DFT results

[hybrid DFT (HSE06)] Li2TeF6 (P-31m, no. 162), P-31m order with 33% unlike pairs: formation energy from the elements = -2.01 eV per atom
[DFT (r2SCAN)] Zr4FeN2 (Cmcm, no. 63), spins ferromagnetic (remark: doubtful: it includes the strain energy of another functional's geometry): formation energy from the elements = -1.19 eV per atom
[MACE-MPA-0 (machine-learned potential)] TiSeSN3Cl2 (P-1, no. 2) (remark: doubtful: it includes the strain energy of another functional's geometry): formation energy from the elements = -0.39 eV per atom
[OFR2] Ti3Mo5 (P4/mmm, no. 123) (remark: doubtful: it includes the strain energy of another functional's geometry): formation energy from the elements = -0.12 eV per atom